DFT results

Q: What does HISS give for an Al_{i} center in sapphire (Al2O3) (N↑ − N↓ equivalent to 1 μB at q = 0 and 0 μB at q = -1, higher-lying local minimum at q = -1)?
A: The offset ΔQ of the potential energy curve minima for charge states 0 and -1 is 2.19 amu^½ Å and the maximum atomic displacement between charge states 0 and -1 is 0.24 Å.

Task: estimate the HISS result for a nearest-neighbor Se_{Si}–S_{Si} pair in c-Si (M_tot = 1 μ_B at q = +1, M_tot = 0 μ_B at q = 0) (remark: depends on the cell's size).
Answer: offset ΔQ of the potential energy curve minima for charge states +1 and 0 0.42 amu^½ Å and maximum atomic displacement between charge states +1 and 0 0.02 Å

Q: What does hybrid DFT (HSE06) give for Ca on Al's site next to a vacancy of Al in wurtzite AlN (space group P63mc) (net spin 1 μB at charge -1 and 2 μB at charge -2, in a metastable form at charge -2) (remark: the pair isn't bound at some charges)?
A: The offset ΔQ of the potential energy curve minima for charge states -1 and -2 is 2.14 amu^½ Å and the maximum atomic displacement between charge states -1 and -2 is 0.24 Å.

Task: estimate the DFT (r2SCAN) result for a Sb_{Hf} center in HfZrO4 (space group #7) (M_tot = 1 μ_B at q = 0, M_tot = 0 μ_B at q = -1) (remark: one charge is never the lowest (negative U)).
Answer: offset ΔQ of the potential energy curve minima for charge states 0 and -1 2.03 amu^½ Å and maximum atomic displacement between charge states 0 and -1 0.19 Å

Q: What does HISS give for a nearest-neighbor F_{i}–Cl_{C} pair in 4H-SiC (C_h site, net magnetic moment 0 μB at q = 0 and 1 μB at q = -1, not the lowest-energy form but a metastable one at q = 0)?
A: The offset ΔQ of the potential energy curve minima for charge states 0 and -1 is 1.70 amu^½ Å and the maximum atomic displacement between charge states 0 and -1 is 0.27 Å.

Task: estimate the DFT (r2SCAN) result for a vacancy of Ga next to interstitial H in zinc-blende GaAs (space group F-43m) (net spin 1 μB at charge -1 and 0 μB at charge -2).
Answer: offset ΔQ of the potential energy curve minima for charge states -1 and -2 1.94 amu^½ Å and maximum atomic displacement between charge states -1 and -2 0.08 Å

Q: What does DFT (r2SCAN) give for a Zr_{C} center in cubic diamond (C) (M_tot = 1 μ_B at q = +1, M_tot = 0 μ_B at q = 0)?
A: The offset ΔQ of the potential energy curve minima for charge states +1 and 0 is 1.21 amu^½ Å and the maximum atomic displacement between charge states +1 and 0 is 0.11 Å.

Q: What does DD-r2SCAN give for a Fe_{Al} center in rhombohedral LaAlO3 (M_tot = 4 μ_B at q = +1, M_tot = 5 μ_B at q = 0)?
A: The offset ΔQ of the potential energy curve minima for charge states +1 and 0 is 1.95 amu^½ Å and the maximum atomic displacement between charge states +1 and 0 is 0.12 Å.

Q: What does DFT (r2SCAN) give for Zn on Zr's site in monoclinic ZrO2 (space group P21/c) (net spin 2 μB at charge +2 and 1 μB at charge +1) (remark: the same atoms are lower as another defect; one charge is never the lowest (negative U))?
A: The offset ΔQ of the potential energy curve minima for charge states +2 and +1 is 2.56 amu^½ Å and the maximum atomic displacement between charge states +2 and +1 is 0.20 Å.

Q: What does DD-r2SCAN give for a Ru_{Sn} center in rutile SnO2 (M_tot = 3 μ_B at q = +1, M_tot = 2 μ_B at q = 0)?
A: The offset ΔQ of the potential energy curve minima for charge states +1 and 0 is 1.44 amu^½ Å and the maximum atomic displacement between charge states +1 and 0 is 0.07 Å.